| Formula | Case | Functional | Remark | Result |
|---|---|---|---|---|
| amorphous MoO3 with 4.1 OH per nm² (a model of molybdenum's native oxide) | H2O adsorbed on a full inhibitor layer of butylphosphonic acid (bound by BuPO3H2 + OH* → PC4H10O3* + H2O; 3.4 per nm²), 1.46 nm² cell, gas at 10 Pa | transition-state theory on ωB97M-V//r2SCAN+rVV10 | r2SCAN+rVV10 missed its lab check on layers' densities and losses; one patch of a glass that a learned potential made | log10 θeq of the intact molecule at 250 °C, neglecting reactions -7.4 |
| clean Ru(0001) | tricarbonyl(trimethylenemethane)ruthenium adsorbed on a full inhibitor layer of butyl(dimethylamino)dimethylsilane (bound by SiMe2(nBu)(NMe2) → SiC8H20N* + ½ H2; 1.9 per nm²), 1.57 nm² periodic slab, gas held at 10 Pa | transition-state theory on rev-vdW-DF2//r2SCAN+rVV10 | not checked against measurements; it binds more strongly between the inhibitors; with estimated vibrations | log10 θeq of the intact molecule at 250 °C, neglecting reactions -12.6 |
| bare Cu(111) | dicarbonyl(cyclopentadienyl)cobalt adsorbed on a full inhibitor layer of acetic acid (bound by AcOH → C2H3O2* + ½ H2; 6.7 per nm²), less one molecule per cell,, 1.48 nm² cell, gas at 10 Pa | transition-state theory on optB88-vdW//r2SCAN+rVV10 | not checked against measurements; with estimated vibrations | log10 θeq of the intact molecule at 250 °C, neglecting reactions -6.5 |
| clean W(110) | tris(dimethylamino)silane adsorbed on a full inhibitor layer of aniline (bound by aniline → C6H6N* + ½ H2; 2.7 per nm²), 1.48 nm² periodic slab, gas held at 10 Pa | transition-state theory on r2SCAN+rVV10 | not checked against measurements; with estimated vibrations | log10 θeq of the intact molecule at 250 °C, neglecting reactions -7.0 |
| fluorine-functionalized amorphous HfO₂ at a coverage of 6.7 F/nm² | MoO2Cl2 adsorbed on a full inhibitor layer of butanethiol (bound by BuSH + F* → C4H9S* + HF; 4.2 per nm²), less one molecule per cell,, 1.19 nm² periodic slab, gas held at 10 Pa | transition-state theory on rev-vdW-DF2//r2SCAN+rVV10 | not checked against measurements; one patch of a glass that a learned potential made; the slab has a lower form; with estimated vibrations | log10 θeq of the intact molecule at 400 °C, neglecting reactions -8.3 |
| clean (100)-oriented TiN surface | tris(cyclopentadienyl)lanthanum adsorbed on a full inhibitor layer of butanethiol (bound by BuSH → C4H9S* + ½ H2; 5.6 per nm²), less one molecule per cell,, 1.78 nm² periodic slab, gas held at 10 Pa | transition-state theory on rev-vdW-DF2//r2SCAN+rVV10 | not checked against measurements; the reference layer relaxed to a lower form; with estimated vibrations | log10 θeq of the intact molecule at 250 °C, neglecting reactions -6.1 |
| methylated a-SiO₂ slab modeling SiOCH, bearing 2.8 Si-CH₃ groups and 1.4 OH groups per nm² | H2 adsorbed on a full inhibitor layer of butanoic acid (bound by nPrCOOH + OH* → C4H7O2* + H2O; 0.7 per nm²), 1.45 nm² periodic slab, gas held at 10 Pa | transition-state theory on HSE06-D3(BJ)//r2SCAN+rVV10 | r2SCAN+rVV10 missed its lab check on layers' densities and losses; one patch of a glass that a learned potential made; the slab may have a lower form | log10 θeq of the intact molecule at 250 °C, neglecting reactions -6.6 |
| clean Mo(110) | (cyclopentadienyl)indium adsorbed on a full inhibitor layer of aniline (bound by aniline → C6H6N* + ½ H2; 2.6 per nm²), 1.54 nm² periodic slab, gas held at 10 Pa | transition-state theory on r2SCAN+rVV10 | not checked against measurements; with estimated vibrations | log10 θeq of the intact molecule at 250 °C, neglecting reactions -7.5 |
| amorphous Al2O3 with 7.2 OH per nm² | isopropoxodimethylaluminium adsorbed on a full inhibitor layer of (dimethylamino)trimethylsilane (bound by SiMe3(NMe2) + H* → SiC3H9* + C2H7N; 2.7 per nm²), 1.11 nm² cell, gas at 10 Pa | transition-state theory on HSE06-D3(BJ)//r2SCAN+rVV10 | not checked against measurements; one patch of a glass that a learned potential made; the slab has a lower form; with estimated vibrations | log10 θeq of the intact molecule at 250 °C, neglecting reactions -5.2 |
| hydroxyl-covered wurtzite ZnO(0001) (bridging OH coverage 5.6 nm⁻²) | tricarbonyl(trimethylenemethane)ruthenium adsorbed on a full inhibitor layer of (dimethylamino)trimethylsilane (bound by SiMe3(NMe2) + H* → SiC3H9* + C2H7N; 2.8 per nm²), less one molecule per cell,, 1.44 nm² periodic slab, gas held at 10 Pa | transition-state theory on r2SCAN+rVV10 | not checked against measurements; the polar slab has an unscreened field; with estimated vibrations | log10 θeq of the intact molecule at 250 °C, neglecting reactions -6.2 |
| clean (100)-oriented TiC surface | MoOCl4 adsorbed, 1.21 nm² periodic slab, gas held at 10 Pa | transition-state theory on optB88-vdW//r2SCAN+rVV10 | not checked against measurements | log10 θeq of the intact molecule at 250 °C, neglecting reactions 0.0 |
| amorphous InGaZnO4 with 6.9 OH per nm² | tricarbonyl(trimethylenemethane)ruthenium adsorbed on a full inhibitor layer of aniline (bound by aniline + OH* → C6H6N* + H2O; 4.3 per nm²), less one molecule per cell,, 1.16 nm² cell, gas at 10 Pa | transition-state theory on HSE06-D3(BJ)//r2SCAN+rVV10 | not checked against measurements; one patch of a glass that a learned potential made; the slab has a lower form; with estimated vibrations | log10 θeq of the intact molecule at 250 °C, neglecting reactions -7.6 |
| clean Co(0001) | MoCl5 adsorbed on a full inhibitor layer of ethanol (bound by EtOH → C2H5O* + ½ H2; 5.4 per nm²), 1.47 nm² periodic slab, gas held at 10 Pa | transition-state theory on r2SCAN+rVV10 | not checked against measurements; it binds more strongly between the inhibitors; the adsorbed precursor is ionized, so this holds only at about one per cell; with estimated vibrations | log10 θeq of the intact molecule at 400 °C, neglecting reactions -0.1 |
| non-crystalline Si₃N₄ with 4.3 surface NH₂ and 4.3 surface NH per square nanometer | tetrakis(dimethylamido)hafnium adsorbed on a full inhibitor layer of phenol (bound by phenol → C6H5O* + H*; 1.7 per nm²), less one molecule per cell,, 1.16 nm² periodic slab, gas held at 10 Pa | transition-state theory on optB88-vdW//r2SCAN+rVV10 | not checked against measurements; one patch of a glass that a learned potential made; the slab has a lower form; with estimated vibrations | log10 θeq of the intact molecule at 250 °C, neglecting reactions -6.3 |
| native oxide of Co metal (wurtzite CoO(0001) model, 5.7 bridging OH groups per nm²) | HfCl4 adsorbed on a full inhibitor layer of butylphosphonic acid (bound by BuPO3H2 → PC4H10O3* + H*; 2.8 per nm²), less one molecule per cell,, 1.40 nm² periodic slab, gas held at 10 Pa | transition-state theory on rev-vdW-DF2//r2SCAN+rVV10 | not checked against measurements; this method nearly closes the oxide's gap; with estimated vibrations | log10 θeq of the intact molecule at 250 °C, neglecting reactions 0.0 |
| amorphous Ta2O5 with 4.7 OH per nm² | H2O adsorbed on a full inhibitor layer of ethanol (bound by EtOH + OH* → C2H5O* + H2O; 4.7 per nm²), 1.27 nm² cell, gas at 10 Pa | transition-state theory on ωB97M-V//r2SCAN+rVV10 | r2SCAN+rVV10 missed its lab check on layers' densities and losses; one patch of a glass that a learned potential made; the slab has a lower form | log10 θeq of the intact molecule at 250 °C, neglecting reactions -6.3 |